DFT results

r²SCAN+rVV10 predicts that InSiPSe [P6₃mc, hexagonal] has a net moment of 0.00 μB per atom.
DFT-r2SCAN predicts that Rb₂Cs₄O [I4/mmm, tetragonal] has a net moment of 0.05 μB per atom.
PBE0 predicts that Lu2HfO5 [Cmc21] has a net moment of 0.00 μB per atom.
DFT-HSE06 gives tin arsenide [C2/m, monoclinic] a net moment of 0.00 μB per atom.
DFT-PBEsol predicts that InAu₂Tm₂ [P4₂/mnm, tetragonal] (remark: 4f moments left out) has a net moment of 0.00 μB per atom.
DFT-r2SCAN predicts that dolomite calcium magnesium carbonate [R-3, rhombohedral] has a net moment of 0.00 μB per atom.
r²SCAN+rVV10 predicts that WVSe₂S₂ [P-6m2, hexagonal] (remark: the magnetic order is undecided) has a net moment of 0.17 μB per atom.
r²SCANh gives Ti₂BaO₃F₄ [C2/m, monoclinic] a net moment of 0.00 μB per atom.
DFT-r2SCAN predicts that Sc₈N₇ [P4₃32, cubic] has a net moment of 0.00 μB per atom.
DFT-r2SCAN gives Al₃Sm₂O₆N [P-42₁m, tetragonal] (remark: 4f moments left out) a net moment of 0.00 μB per atom.
DFT-r2SCAN gives AlSi₃C₃ [P6₃/mcm, hexagonal] a net moment of 0.00 μB per atom.
rev-vdW-DF2 gives PbTl₄O₃ [Cm, monoclinic] a net moment of 0.00 μB per atom.
DFT-r2SCAN gives WMo [Fd-3m] a net moment of 0.00 μB per atom.
DFT-r2SCAN predicts that RbNbO3 [Cm] has a net moment of 0.00 μB per atom.
DFT-r2SCAN predicts that K2HgSiO4 [I-4] has a net moment of 0.00 μB per atom.
DFT-PBEsol gives Cu3Al4Si4 [Ibam] a net moment of 0.00 μB per atom.
DFT-r2SCAN gives Al₃RuNi₂ [P-3m1, trigonal] a net moment of 0.00 μB per atom.
DFT-r2SCAN predicts that Au₂Pd₁₅La₂ [R-3m, rhombohedral] has a net moment of 0.00 μB per atom.
DFT-r2SCAN predicts that lithium superoxide [Cmc2₁, orthorhombic] (remark: the magnetic order is undecided) has a net moment of 0.33 μB per atom.
DFT-r2SCAN predicts that Ga3Ge3RuSi2AsO8 [R3] has a net moment of 0.00 μB per atom.
DFT-r2SCAN predicts that Nb₄Zr [C2/m, monoclinic] has a net moment of 0.00 μB per atom.
rev-vdW-DF2 gives Ga₂As₂Te₅ [P-3m1, trigonal] a net moment of 0.00 μB per atom.
DFT-r2SCAN predicts that Fe₄CoTe₄ [Pmm2, orthorhombic] has a net moment of 0.00 μB per atom.
DFT-r2SCAN gives PtSrO₂ [Pmmm, orthorhombic] a net moment of 0.00 μB per atom.